Simulation summary

Task: estimate the revPBE result for Ba2Mn3As2O2 [I-4m2] (-3% uniaxial strain along [110]) (remark: doubtful).
Answer: spin polarization around the Fermi energy -55.61 %

Task: estimate the PBE result for tetragonal V2AgLaO6 [#123] (under 4 GPa) (remark: doubtful).
Answer: spin polarization around the Fermi energy 75.32 %

Q: What does LDA give for cubic MnRuY2O6 [#225]?
A: The spin polarization around the Fermi energy is -35.37 % and the max. atomic spin moment ms is 2.132 μ_B.

Task: estimate the PBEsol result for tetragonal NbRuBa2O6 [#123] (remark: doubtful).
Answer: spin polarization around the Fermi energy -23.37 %

Q: What does PBE give for orthorhombic VTiO4 [#65]?
A: The spin polarization around the Fermi energy is 99.64 % and the max. atomic spin moment ms is 0.953 μ_B.

Task: estimate the PBE result for a nanosheet of BiCoSbTe4.
Answer: spin polarization around the Fermi energy 73.50 % and max. atomic spin moment ms 0.869 μ_B

Q: What does PBE give for orthorhombic TaVO4 [#65]?
A: The spin polarization around the Fermi energy is 94.60 % and the max. atomic spin moment ms is 1.755 μ_B.

Q: What does PBE give for hexagonal Co3Ti3Ge2Si [#189] (under biaxial strain of -1% in the (0001) plane)?
A: The spin polarization around the Fermi energy is 5.66 %, the max. atomic spin moment ms is 0.122 μ_B, the E(ε) − E(0) is 2.445 meV atom⁻¹ and the average in-plane normal stress (+ tensile, − compressive) is -2.457 GPa.

Task: estimate the PBEsol result for tetragonal Bi4Mn2CaBa [#99] (under biaxial strain of -2% in the (100) plane) (remark: not the ground state).
Answer: spin polarization around the Fermi energy -12.47 %, max. atomic spin moment ms 3.601 μ_B, E(ε) − E(0) 4.989 meV atom⁻¹ and average in-plane normal stress (+ tensile, − compressive) -1.371 GPa

Task: estimate the PBE result for AgCuCoSn [F-43m] (at 10 GPa) (remark: doubtful).
Answer: spin polarization around the Fermi energy -22.81 % and max. atomic spin moment ms 0.411 μ_B

Q: What does PBEsol give for MnRh [Pm-3m]?
A: The spin polarization around the Fermi energy is 75.77 %, the shear modulus (VRH average) is 94.89 GPa, the VRH-averaged elastic modulus E is 246.8 GPa, the C11 is 290.4 GPa, the C12 is 164.2 GPa and the C44 is 124.7 GPa.

Task: estimate the PBEsol result for magnetite (ferroferric oxide) ((001) in-plane biaxial strain of +1.6%, no out-of-plane cell relaxation) (remark: doubtful: the average over energy may be far from the value at the Fermi level itself, and can even change the other way).
Answer: spin polarization around the Fermi energy -76.07 %